First-principles data

r2SCAN molecular dynamics predicts that the recoil ejection of GeH2 from the surface of slab of Si0.5Ge0.5(100)-(2×1) with each dimer atom capped by a single H and HF subsequently added at an areal density of 1.6 nm⁻² (kick along the outward normal to the group GeH2 as a whole, which has 1 Ge-Ge and 1 Ge-Si bonds to the surface and whose Ge lies 1.34 Å below the highest atom, 1.22 nm² cell at 0 K, one trajectory after a recoil of 5.498 eV) has a GeH2 center-of-mass kinetic energy along the surface normal at 14.8 fs of 4.64 eV, a GeH2 center-of-mass kinetic energy along the surface normal at 29.8 fs of 3.19 eV, a GeH2 center-of-mass kinetic energy along the surface normal at 49.3 fs of 1.69 eV, a GeH2 center-of-mass kinetic energy along the surface normal at 80.8 fs of 0.61 eV and a GeH2 center-of-mass kinetic energy along the surface normal at 131.8 fs of 0.26 eV.